Computed values

MACE-MPA-0 (machine-learned potential) gives CdZr3N (Cmcm, No. 63) (remark: without LO-TO splitting) an ω_max(Γ) of 437 cm^-1.
PBEsol predicts that Al3B3Sb4As2 (P3m1, No. 156) has an average DOS within approximately ±0.4 eV of the Fermi level of 0.147 states/eV per atom, a Hill shear modulus of 38.21 GPa, a VRH-averaged elastic modulus E of 97.47 GPa, a C11 of 120.3 GPa, a C12 of 35.08 GPa and a C13 of 44.15 GPa.
SCAN+rVV10 gives Fe5Ni3 (I4/mmm, No. 139) an average DOS within approximately ±0.2 eV of the Fermi level of 0.984 states/eV per atom, a spin polarization P close to the Fermi level of -71.91 % and a largest single-site spin moment (m_max) of 3.015 μ_B.
EAM (force field) predicts that PtTi7 (Fm-3m, No. 225) (remark: without LO-TO splitting) has an ω_max(Γ) of 302 cm^-1.
TPSS gives La4O3 (I4/mmm, No. 139) ((001)-plane biaxial strain: +0.5%) an average DOS within approximately ±0.2 eV of the Fermi level of 0.696 states/eV per atom.
PET-OMat-S (machine-learned potential) predicts that Bi2S2Te (Immm, No. 71) has an enthalpy of formation of -0.25 eV/atom.
HSE06 predicts that Li3AuI4 (Amm2) has a computed minimum direct band gap of 2.711 eV and a mh* (harmonic average over directions) of 0.700 m₀.
PBEsol predicts that Tl2Ga2S3Te (Pm, No. 6) has a Hill shear modulus of 19.34 GPa, a VRH-averaged elastic modulus E of 48.57 GPa, a Poisson's ratio (Hill) of 0.256, a longitudinal wave speed cL in a polycrystal of 2.987 km/s, a vt (polycrystal) of 1.710 km/s and an elastic-constant Debye temperature TD of 195.5 K.
LAK gives Al4CO4 (Cmc21, No. 36) an energy at which optical absorption first reaches 10 per micrometre of 5.825 eV, a spectral reflectance at 589 nm of 7.859 %, a real refractive index (589 nm) of 1.779, an imaginary part of the refractive index at 589 nm of 0.000, a real refractive index (193 nm) of 2.223 and an imaginary part of the refractive index at 193 nm of 0.299. Experimentally, Al4CO4 (orthorhombic) has a refractive index of 2.01 (at 589 nm, greatest principal value).
HSE06 predicts that WAlO4 (C2/m) (+1% biaxial strain in the (100) plane) has a largest W–ligand distance in the first coordination shell of 2.033 Å and a (100) out-of-plane strain of -0.969 %.
HSEsol predicts that Ga2STe2 (Imm2, No. 44) has a computed band-gap energy of 2.28 eV.
r²SCAN+rVV10 gives MnFe2PdCo2 (P4mm, No. 99) (remark: doubtful: it relaxed to a cell whose proportions differ from the given one's by over 8%) a net magnetic moment μ of 2.34 Bohr magnetons per atom.
PBEsol gives InSbSeTe2 (C2, No. 5) a cell volume per atom of 30.5 Å³ per atom.
PBEsol gives Hf4Ru5In (P4/mmm, No. 123) an average DOS within approximately ±0.2 eV of the Fermi level of 0.234 states/eV per atom, a Hill shear modulus of 101.9 GPa, a VRH-averaged elastic modulus E of 262.7 GPa, a C11 of 376.9 GPa, a C12 of 129.0 GPa and a C13 of 122.7 GPa.
HLE17 gives NaSc2SbO6 (R3, No. 146) (lattice fixed to that of NaSc2BiO6) (remark: doubtful) a mh* (harmonic average over directions) of 6.794 m₀.
TM predicts that Na2MnF6 (P-31m, No. 162) (spins antiparallel between neighbouring (0001) planes) (remark: doubtful: it includes the strain energy of another functional's geometry) has a total energy relative to the ferromagnetically initialized calculation of -0.88 meV per Mn atom.
OFR2 gives LaMgGa (P63/mmc, No. 194) an average DOS within approximately ±0.2 eV of the Fermi level of 0.651 states/eV per atom.
TM gives AlTiTaO6 (P42nm) a me* of 1.31 m₀.
r²SCAN-L predicts that BaGe3Te4 (Pm, No. 6) has an enthalpy of formation of -0.51 eV/atom.
PET-OMat-S (machine-learned potential) gives Cu2AuSn (P4/mmm, No. 123) a bulk elastic modulus of 104 GPa.
PBEsol predicts that Ge3Sn3Si2 (Cm, No. 8) has a cell volume per atom of 26.1 Å³ per atom.
PBEsol predicts that WC-type NbN (P-6m2, No. 187) (shear strain of +3% between the [0001] and [11-20] directions) has an average DOS within approximately ±0.2 eV of the Fermi level of 0.128 states/eV per atom, a strain-induced change in total energy of 7.004 meV per atom and a τ_shear of 7.016 GPa.
HSE06 predicts that AlBiS (Cmc21, No. 36) has an average DOS within approximately ±0.2 eV of the Fermi level of 0.144 states/eV per atom.
PBEsol gives CaGa2Se2Te2 (Cccm, No. 66) ((001) in-plane biaxial strain of +3.6%, no out-of-plane cell relaxation) a computed minimum direct band gap of 1.027 eV.